| compound | case | theory | remark | result |
|---|---|---|---|---|
| bare 4H-SiC(11-20) | Si atom (in C4H12NSi; bonded to 2 C and N, and to C of the surface) of reacted SiMe3(NMe2) (split into C4H12NSi (on C and Si) and CH3 (on Si)), coverage 0.93 per nm² | r²SCAN on r²SCAN+rVV10 geometries | other products may be lower | Bader charge of Si (ground state) 2.79 e; Bader charge of Si (with the core hole, counting its charge) 1.81 e; adsorbate's gain of Bader electrons with the core hole (which overstates the charge transfer) 0.73 |
| clean NiSi(010) (Pnma setting, b the shortest axis) | surface Si atom (bonded to 4 Ni and Si, and to F of the adsorbate; 0.1 Å above the adsorbate-free surface's top heavy atom; one of 2 alike) beside reacted TaF5 (split into F4Ta (on Si) and F (on Si)), adsorbed at a surface density of 0.89 × 10¹⁴ per cm² | r²SCAN on r²SCAN+rVV10 geometries | the thin slab distorts; the surface is metastable, as it has a lower form; other products may be lower | Bader charge of Si (ground state) 1.04 e; Bader charge of Si (with the core hole, counting its charge) 0.39 e; range of the initial-state Si 2p3/2 shifts over the like atoms (highest less lowest) 0.26 eV |